First-principles data

Task: estimate the r2SCAN+U result for Ba3Mo2O18P4 (space group P-1, triclinic).
Answer: elastic constant (C45) -1.4 GPa, elastic constant (C46) -3.5 GPa and elastic constant (C56) 3.5 GPa

Q: What does r²SCAN give for RhLa3Sr (space group P6_3/mmc, hexagonal)?
A: The states at the Fermi level is 1.07 per eV per atom.

Task: estimate the r²SCAN result for TiLa2S5 (space group Pnma, orthorhombic).
Answer: bulk over shear modulus 2.01, longitudinal sound speed 5.53 km/s, transverse sound speed 3.02 km/s, mean sound speed 3.37 km/s, Debye temperature 363 K and minimum lattice thermal conductivity 0.84 W/(m K)

Q: What does r2SCAN+rVV10 shifted to the HSE06 gap give for CaK2I2Cl2 (space group I4/mmm, tetragonal)?
A: The refractive index at 589 nm (across c) is 1.76 and the refractive index at 589 nm (along c) is 1.80.